Task: estimate the DD-PBE0 on HSE06 geometries result for a vacancy on the O sublattice paired with a substitutional Ag impurity at the Zn site in wurtzite zinc(II) oxide (P6$_3$mc, #186) (charge +2, spin 1/2, about Cs symmetry).
Answer: net unpaired spin on all silver atoms combined 0.40 electrons, net unpaired spin on all oxygen atoms combined 0.58 electrons and net unpaired spin on all zinc atoms combined 0.02 electrons